Ga5P2As2Sb (space group C2), point defect Si_Ga (next to 2 As and 2 P), 1/15 substitution by LDA (remark: doubtful: it includes the strain energy of another functional's geometry) -> substitutional energy 1.35 eV
CdI3 (space group C2), Br substituting for I (site 2 of 4), 1 in 36 by r2SCAN+D3(BJ) (remark: doubtful: it includes the strain energy of another functional's geometry) -> substitutional energy 0.09 eV